Calculations on an In atom (bonded to 5 O at 2.04 to 2.21 Å) in amorphous InGaZnO4 of low density (5.53 g/cm³) (defect-free, quenched sample 8) with r2SCAN with semicore states (remark: such values missed their lab check, which had only other elements; a learned potential made the glass; the sign means little, as η is near 1) yield an indium-115 quadrupolar coupling C_Q of -243 MHz.